First-principles data

Q: What does PBEsol ΔSCF on HSE06 geometries give for a C atom (bonded to 1 C at 1.57 Å and 3 Si at 1.92 to 1.94 Å; 1.7 Å from the defect's centre; 5.9 Å into the 4H-SiC from the interface at the C face (000-1) of 4H-SiC) at a Si vacancy (charge +1; spin moment 1 μB; 6.4 Å into the 4H-SiC from the interface at the C face (000-1) of 4H-SiC) in a stack of SiO2/4H-SiC (polar faces) (remark: atoms' shifts narrowly missed their lab check; one small model of the interface; atoms move off their sites)?
A: The initial-state contribution to the C 1s core-level shift relative to the mean line position inside defect-free 4H-SiC is 1.15 eV and the screening contribution to the C 1s binding-energy shift, referenced to the average peak position inside the 4H-SiC without the defect is -0.09 eV.